Simulation summary

Task: estimate the r2SCAN meta-GGA result for Zn segregated to the coincidence interface between Ru(0001) and TiN(001) (lowest-energy site, one solute atom per 1.01 nm², 16:11 surface unit cell match, twist angle 4.3°, TiN strain 3.1% and -0.2%) (remark: an idealized interface, with no sites tried inside the TiN).
Answer: distance from the Zn solute to the nearest Ru atom 2.49 Å, distance from the Zn solute to the nearest Ti atom 2.57 Å, distance from the Zn solute to the nearest N atom 3.24 Å, net Bader charge of the Zn solute 0.05 e and Voronoi volume of the Zn solute 13.6 Å³